Computed values

Task: estimate the PBE result for the (100) ZrGa3 surface [I4/mmm] (film 3.9 angstroms in thickness).
Answer: surface energy 1.39 J/m²

Task: estimate the r²SCAN result for AgAu7 [Fm-3m].
Answer: electronic density of states near the Fermi level (within about 0.4 eV) 0.271 states/eV per atom

Task: estimate the PBEsol result for Sb4Se3Te3 [C2/m] (remark: without LO-TO splitting).
Answer: highest Γ-point phonon frequency 186 cm^-1

Task: estimate the r2SCAN+rVV10 result for Ru3Ga [I4/mmm].
Answer: electronic density of states near the Fermi level (within about 0.2 eV) 1.114 states/eV per atom and mean Fermi speed 3.687 10⁵ m/s

Task: estimate the r²SCAN result for the (11-20) surface of Cd2PCl [P3m1] (6.4 Å film).
Answer: IP 5.54 eV

Q: What does RPBE give for a neutral Ge monovacancy (site 5 of 5) in Ge5Si7 [Cm] (supercell size: 36 atoms, chemical potential limit: Si-rich) (remark: doubtful: it includes the strain energy of another functional's geometry)?
A: The defect formation enthalpy ΔH_f is 2.39 eV.

Q: What does PBEsol give for ZrHf2C2N [C2]?
A: The electronic density of states near the Fermi level (within about 0.4 eV) is 0.194 states/eV per atom.

Q: What does PBE+D3(BJ) give for a neutral Ga vacancy in In3GaSe3S [P3m1] (32-atom cell, from the pure elements)?
A: The defect formation enthalpy ΔH_f is 2.19 eV.